{"formula": "HO5Rb5Si", "sg": "C2/m", "xc": "DFT (r2SCAN)", "nearest neighbours (H–O) [Å]": 0.96, "nearest neighbours (Si–O) [Å]": 1.65, "nearest neighbours (Rb–O) [Å]": 2.75}
{"formula": "Ge3IrV12", "sg": "Pmmm", "xc": "DFT (r2SCAN)", "nearest neighbours (V–V) [Å]": 2.26, "nearest neighbours (V–Ge) [Å]": 2.62, "nearest neighbours (V–Ir) [Å]": 2.62}
{"formula": "C12H16MoO7P", "sg": "P-1", "xc": "r²SCAN+rVV10", "nearest neighbours (H–C) [Å]": 1.08, "nearest neighbours (C–O) [Å]": 1.17, "nearest neighbours (C–C) [Å]": 1.42, "nearest neighbours (P–O) [Å]": 1.60, "nearest neighbours (Mo–C) [Å]": 1.94}
{"formula": "Rb2GaAlTe4", "sg": "Fddd", "xc": "r²SCAN+rVV10", "nearest neighbours (Al–Te) [Å]": 2.62, "nearest neighbours (Ga–Te) [Å]": 2.63, "nearest neighbours (Rb–Te) [Å]": 3.86}
{"formula": "Cl6NaV2", "sg": "C2/m", "xc": "r²SCAN+U", "nearest neighbours (V–Cl) [Å]": 2.43, "nearest neighbours (Na–Cl) [Å]": 2.82}
{"formula": "AgCrSe2", "sg": "R-3m", "xc": "DFT (r2SCAN)", "nearest neighbours (Cr–Se) [Å]": 2.57, "nearest neighbours (Ag–Se) [Å]": 2.88}
{"formula": "EuZn", "sg": "Pm-3m", "xc": "DFT (r2SCAN)", "nearest neighbours (Eu–Zn) [Å]": 3.22}
{"formula": "CrF6MgTl2", "sg": "I4/mmm", "xc": "r²SCAN+U", "nearest neighbours (Cr–F) [Å]": 1.99, "nearest neighbours (Mg–F) [Å]": 2.00, "nearest neighbours (Tl–F) [Å]": 2.92}
{"formula": "GeNb2Ni", "sg": "P21/m", "xc": "DFT (r2SCAN)", "nearest neighbours (Ni–Ge) [Å]": 2.34, "nearest neighbours (Nb–Ni) [Å]": 2.57}
{"formula": "Cs7Fe4S8", "sg": "Cc", "xc": "r²SCAN+rVV10", "nearest neighbours (Fe–S) [Å]": 2.17, "nearest neighbours (Cs–S) [Å]": 3.40}
{"formula": "C8H6Br3NO", "sg": "Pca21", "xc": "r²SCAN+rVV10", "nearest neighbours (H–N) [Å]": 1.02, "nearest neighbours (C–H) [Å]": 1.08, "nearest neighbours (C–O) [Å]": 1.22, "nearest neighbours (C–C) [Å]": 1.39, "nearest neighbours (C–Br) [Å]": 1.94}
{"formula": "Co6GaTi", "sg": "P4/mmm", "xc": "DFT (r2SCAN)", "nearest neighbours (Co–Co) [Å]": 2.52, "nearest neighbours (Co–Ga) [Å]": 2.52, "nearest neighbours (Ti–Co) [Å]": 2.55}
{"formula": "Ag4Mg8Sr", "sg": "I4/mmm", "xc": "DFT (r2SCAN)", "nearest neighbours (Ag–Ag) [Å]": 2.84, "nearest neighbours (Mg–Ag) [Å]": 2.87, "nearest neighbours (Sr–Mg) [Å]": 3.45}
{"formula": "C16H8I2N2O2", "sg": "P21/c", "xc": "r²SCAN+rVV10", "nearest neighbours (H–N) [Å]": 1.02, "nearest neighbours (C–H) [Å]": 1.08, "nearest neighbours (C–O) [Å]": 1.23, "nearest neighbours (C–C) [Å]": 1.36, "nearest neighbours (C–I) [Å]": 2.10}
{"formula": "Ga2InLa3", "sg": "P4/mmm", "xc": "DFT (r2SCAN)", "nearest neighbours (La–Ga) [Å]": 3.28, "nearest neighbours (La–In) [Å]": 3.41}
{"formula": "CMoNb", "sg": "Fdd2", "xc": "DFT (r2SCAN)", "nearest neighbours (Mo–C) [Å]": 2.13, "nearest neighbours (Nb–C) [Å]": 2.14}
{"formula": "BeNa2Se2", "sg": "Ibam", "xc": "DFT (r2SCAN)", "nearest neighbours (Be–Se) [Å]": 2.27, "nearest neighbours (Na–Se) [Å]": 2.93}
{"formula": "CuNb4P", "sg": "P4/mcc", "xc": "DFT (r2SCAN)", "nearest neighbours (Cu–Cu) [Å]": 2.54, "nearest neighbours (P–P) [Å]": 2.54, "nearest neighbours (Nb–P) [Å]": 2.59}
{"formula": "Ge2W", "sg": "I4/mmm", "xc": "DFT (r2SCAN)", "nearest neighbours (Ge–Ge) [Å]": 2.65, "nearest neighbours (W–Ge) [Å]": 2.70}
{"formula": "CuGa6Rh", "sg": "Cmmm", "xc": "DFT (r2SCAN)", "nearest neighbours (Cu–Ga) [Å]": 2.49, "nearest neighbours (Rh–Ga) [Å]": 2.50, "nearest neighbours (Ga–Ga) [Å]": 2.59}
{"formula": "CuI6Tc", "sg": "C2/m", "xc": "r²SCAN+rVV10", "nearest neighbours (Cu–I) [Å]": 2.65, "nearest neighbours (Tc–I) [Å]": 2.70}
{"formula": "NaYNiH6", "sg": "F-43m", "xc": "DFT (r2SCAN)", "nearest neighbours (Ni–H) [Å]": 1.63, "nearest neighbours (Na–H) [Å]": 2.41, "nearest neighbours (Y–H) [Å]": 2.41}
{"formula": "Mg11RhSr", "sg": "C2/m", "xc": "DFT (r2SCAN)", "nearest neighbours (Mg–Rh) [Å]": 2.79, "nearest neighbours (Mg–Mg) [Å]": 2.87, "nearest neighbours (Sr–Mg) [Å]": 3.59}
{"formula": "CaF6RbTi", "sg": "Imma", "xc": "r²SCAN+U", "nearest neighbours (Ti–F) [Å]": 1.95, "nearest neighbours (Ca–F) [Å]": 2.20, "nearest neighbours (Rb–F) [Å]": 2.92}
{"formula": "H2O4S", "sg": "C2/c", "xc": "r²SCAN+rVV10", "nearest neighbours (H–O) [Å]": 1.00, "nearest neighbours (S–O) [Å]": 1.43}
{"formula": "Ga6MgZn2", "sg": "C2/c", "xc": "DFT (r2SCAN)", "nearest neighbours (Ga–Ga) [Å]": 2.48, "nearest neighbours (Zn–Ga) [Å]": 2.50, "nearest neighbours (Mg–Ga) [Å]": 3.03}
{"formula": "C6H9N3O5S", "sg": "Cc", "xc": "r²SCAN+rVV10", "nearest neighbours (H–N) [Å]": 1.02, "nearest neighbours (C–H) [Å]": 1.08, "nearest neighbours (O–N) [Å]": 1.24, "nearest neighbours (C–C) [Å]": 1.39, "nearest neighbours (O–S) [Å]": 1.44}
{"formula": "AgBr8CsGa2", "sg": "P-3", "xc": "r²SCAN+rVV10", "nearest neighbours (Ga–Br) [Å]": 2.34, "nearest neighbours (Ag–Br) [Å]": 2.85, "nearest neighbours (Cs–Br) [Å]": 3.88}
{"formula": "Ge2O7Pb2Tl2", "sg": "P-3m1", "xc": "DFT (r2SCAN)", "nearest neighbours (Ge–O) [Å]": 1.75, "nearest neighbours (Pb–O) [Å]": 2.20, "nearest neighbours (Tl–O) [Å]": 2.90}
{"formula": "Al3Ga2Mg3", "sg": "P63/mmc", "xc": "DFT (r2SCAN)", "nearest neighbours (Al–Al) [Å]": 2.61, "nearest neighbours (Mg–Ga) [Å]": 2.64}
{"formula": "Ca2Co6P5", "sg": "I4/mmm", "xc": "DFT (r2SCAN)", "nearest neighbours (Co–P) [Å]": 2.19, "nearest neighbours (Ca–P) [Å]": 2.95}
{"formula": "C11H12F3NO2", "sg": "P21", "xc": "r²SCAN+rVV10", "nearest neighbours (C–H) [Å]": 1.08, "nearest neighbours (O–N) [Å]": 1.26, "nearest neighbours (C–F) [Å]": 1.34, "nearest neighbours (C–C) [Å]": 1.39, "nearest neighbours (C–O) [Å]": 1.41}